DFT results

MgScSnN3 (space group Cc), substitutional carbon on the nitrogen site (next to 1 Mg, 2 Sc and 1 Sn), 1 out of 24 | BEEF-vdW | net spin magnetization integrated over the cell: 0.998 μ_B | max. atomic spin moment m_s: 0.323 μ_B
Rh2AsBi (010) (space group P21/c), t_film = 9.8 Å | DFT-r2SCAN | ⟨d_NN⟩: 2.470 Å | slab thickness between the outermost nuclei: 8.935 Å | minimum distance between any two atoms: 2.356 Å
Fe3Co4 (space group I4/mmm) | AM05 | net spin moment: 2.11 Bohr magnetons per atom
SrCa4Mg (110) (space group P4/mmm), t_film = 8.5 Å | HSE12s | calculated E_gap: 0.00 eV
GaAl3N2As2 (space group P3m1) | r²SCAN+rVV10 | mean density of states in a window of roughly ±0.4 eV centred on E_F: 0.091 states/eV per atom
FeBi2HfO6 (space group P21/c) | r²SCAN+rVV10 (remark: doubtful: it includes the strain energy of another functional's geometry) | formation energy: -2.03 eV atom⁻¹
Zr4Ag (110) (space group I4/m), t_film = 15.1 Å | DFT (LDA) (remark: doubtful: it includes the strain energy of another functional's geometry) | E_surf: 2.47 J/m2
CdHgS2, (100) film, about 10 Å thick ({110} on the underlying cubic axes) | sX-LDA | EA: 4.76 eV
V3Mn2Fe (space group P4/mmm), substitutional chromium on the manganese site, 1 out of 8 | PBEsol+DMFT | maximum long-time d-shell magnetic moment in the paramagnetic phase: 0.814 μ_B | largest instantaneous d-shell magnetic moment: 2.014 μ_B
CaHfNi2 (space group P4/mmm), substitutional cadmium on the calcium site, x_Cd = 12.5% | DFT-PBEsol | mean density of states in a window of roughly ±0.4 eV centred on E_F: 0.618 states/eV per atom
Sc5SiSe4 (space group I4/m) | HSEsol | calculated E_gap: 0.00 eV
Ta2W2VC5 (space group I4/mmm) | DFT-r2SCAN | mean density of states in a window of roughly ±0.4 eV centred on E_F: 0.461 states/eV per atom
Au3CuIn (001) (space group P21/c), t_film = 8.3 Å | DFT-PBEsol | work function: 4.57 eV
LaCu4Ga6 (space group P-6m2), substitutional cadmium on the gallium site (12-fold site), 1 out of 18 | r²SCAN+SOC | mean density of states in a window of roughly ±0.4 eV centred on E_F: 0.297 states/eV per atom
InAu2SbBi2 (11-20) (space group R3m), t_film = 4.7 Å | DFT-r2SCAN | E_surf: 0.34 J/m2
Ba2ScSnO6 (space group Fm-3m), neutral tin self-interstitial, 30-atom simulation cell | r²SCAN+SOC | mean density of states in a window of roughly ±0.4 eV centred on E_F: 0.059 states/eV per atom